Simulation summary

(100) manganese titanate surface (Pnma, no. 62), slab thickness = 10.6 Å by r2SCAN (remark: not the ground state) => largest spin moment on one atom 4.489 μB
Ag₄GeHg₂S₆SiTe₂ (Pm, no. 6) by PBEsol => energy of mixing from Ag2HgGeS3Te and Ag2HgSiS3Te in the Cm structure 0.778 meV/atom
CoGaHfRh (F4̄3m, no. 216) by MACE-MPA-0 (machine-learned potential) => lowest optical phonon at the zone centre (negative if imaginary) 169.5 cm⁻¹
PtRh₇ (Fm3̄m, no. 225), cobalt substitutional on platinum (Co_{Pt}), 1-in-4 replacement by HSEsol => density of states within about 0.4 eV of the Fermi level 0.874 states/eV per atom, spin polarisation near the Fermi level -0.75 %, largest spin moment on one atom 2.397 μB
AuFe₂Pd₆ (Fmmm, no. 69), neutral palladium monovacancy (V_{Pd}) (next to 2 Au, 2 Fe and 8 Pd), 27-atom cell, μ_i = μ_i(pure element) by r2SCAN => formation energy 1.3 eV
Br₇Nb₃S (P3m1, no. 156), nanosheet, 1-layer slab by rVV10 => electron effective mass 2.28 electron masses
Ag₃As₂Cs₃ (R3̄m, no. 166) by HSE06 => volume 34 Å³ per atom
(110) NbTa₄W surface (P4/mmm, no. 123), slab thickness = 4.6 Å by PBEsol (remark: doubtful) => density of states within about 0.2 eV of the Fermi level 1.255 states/eV per atom